When a single HF molecule on suspended graphene with a two-atom vacancy surrounded by 4 N dopants substituting the rim carbons (in the van der Waals well) is calculated with r2SCAN+rVV10, the maximum displacement of the membrane atoms is 0.07 Å and the total spin moment M_s is 0.00 μB.